Within LAK, PdSBr in C2/m, No. 12 (+3% biaxial strain in the (001) plane) is found to have a computed energy gap of 0.81 eV.

Within r2SCAN+D3(BJ), ordered In0.5Ga0.5Cl3 in C2, No. 5 is found to have a computed energy gap of 4.23 eV.

C10H4O2Se4 in P-1 was studied in LDA, where its computed energy gap equals 0.61 eV.

PtSrCl6 in R-3m, No. 166 (on the lattice of SrPtBr6) was studied in HSE06+D3, where its computed energy gap equals 3.44 eV.

ZnNa2SiSe4 in I-42m, No. 121 (on the lattice of Na2CdSiSe4) was studied in HSE06, where its computed energy gap equals 1.87 eV.

Within B1WC, BiBa2Li2Sb in Imma, No. 74 (+2% biaxial strain in the (001) plane) is found to have a computed energy gap of 1.00 eV.

Pb2AuPt in Pmma, No. 51 was studied in HSE06, where its computed energy gap equals 0.00 eV.

Within r2SCAN, PtCdBa in P4/nmm, No. 129 (+1.2% biaxial strain in the (001) plane) is found to have a computed energy gap of 0.00 eV.